{"formula": "w-boron nitride", "xc": "HSE06@PBE", "theoretical band gap [eV]": 6.58, "measured": "BN (phase not stated): band gap 6.4 eV (300 K, indirect)"}
{"formula": "orthorhombic Cd₃SeS₂(100) surface", "sg": "#44", "case": "6.3 Å thick layer", "xc": "PET-OMat-S (machine-learned potential)", "surface energy [J/m2]": 0.34}
{"formula": "cubic TaFe₂", "sg": "#227", "xc": "PBEsol", "lattice constant a [Å]": 6.707}
{"formula": "hexagonal HfNi₂Sb(101̄0) surface", "sg": "#194", "case": "11.0 Å thick layer", "xc": "PBE", "surface energy [J/m2]": 1.96}